Calculated properties

Crystal; Symmetry; Method; Remark; ΔH_mix relative to CoSi (P213) and CoAl (P213) [meV atom⁻¹]
Co4Al3Si; R3, no. 146; N12; doubtful: it includes the strain energy of another functional's geometry; -23.77